First-principles data

Ru₅Pt₇ (Cm, no. 8) by DFT-r2SCAN -> number of 4d electrons per ruthenium atom in filled states 7.1, occupied Ru 4d band center relative to the Fermi level -3.17 eV, number of 5d electrons per platinum atom in filled states 8.9, occupied Pt 5d band center relative to the Fermi level -3.93 eV
KMnInBr₄ (P2₁/m, no. 11) by r2SCAN+U+rVV10 -> Weiss temperature -5.1 K
SrCaMg2In2 (P-3m1) by DFT-r2SCAN -> G 26.1 GPa, Young's modulus 62.1 GPa, Poisson's ratio 0.19, mass per unit volume 3.86 g/cc, bulk modulus B 31.7 GPa, A^U 0.54
BaAgZn₂ (Pmmn, no. 59) by DFT-r2SCAN -> ε″ (interband, 3 eV) 7.1, ε″ (interband, 5 eV) 3.7
Sc₃MnGa₃ (C2/m, no. 12) by DFT-r2SCAN -> mean atoms-in-molecules (AIM) basin volume for Sc 12.7 Å^3, mean atoms-in-molecules (AIM) basin volume for Mn 17.9 Å^3, mean atoms-in-molecules (AIM) basin volume for Ga 25.9 Å^3
Hf2Sb3Te (Cm) by r2SCAN+rVV10 -> mean atoms-in-molecules (AIM) basin volume for Hf 15.3 Å^3, mean atoms-in-molecules (AIM) basin volume for Sb 28.8 Å^3, mean atoms-in-molecules (AIM) basin volume for Te 30.1 Å^3
FeV₂O₆ (P4₂nm, no. 102) by DFT-HSE06 -> calculated smallest direct gap 2.23 eV
AgAu₆Ga (P4/mmm, no. 123) by DFT-r2SCAN -> ε″ (interband, 0.5 eV) 74, ε″ (interband, 0.75 eV) 38, ε″ (interband, 1 eV) 20, ε″ (interband, 1.25 eV) 11, ε″ (interband, 1.5 eV) 7.3, ε″ (interband, 2 eV) 4.8
LiAg₂Al (Fm3̄m, no. 225) by DFT-r2SCAN -> elastic modulus c11 105 GPa, elastic modulus c12 71.0 GPa, elastic modulus c44 61.1 GPa
Ba₂MgCuZn₂ (Ibam, no. 72) by DFT-r2SCAN -> cell volume per atom 28.8 A^3/atom
CsMnIn₂Cl₅ (I4/mcm, no. 140) by r2SCAN+U+rVV10 -> maximum integrated spin magnetization within an atomic sphere 4.31 μ_B
GdSbBr₆ (C2, no. 5), Sb-121 Moessbauer spectrometry by r2SCAN+rVV10 -> Sb Mössbauer isomer shift with respect to InSb -9.74 mm/s, Sb quadrupole coupling constant 0.20 mm/s, principal EFG component V_zz at the Sb site -0.44 ×10²¹ V/m², EFG asymmetry (Sb) 0.46